According to PBEsol ΔSCF on HSE06 geometries, the mean line of the regular N atoms inside the amorphous Si3N4 in a stack of Si$_3$N$_4$ layer on the (1-100) surface of GaN (remark: one small model of the interface; includes this model's interface dipole) has a N 1s XPS peak shift toward higher binding energy from the average position inside the GaN of -0.33 eV.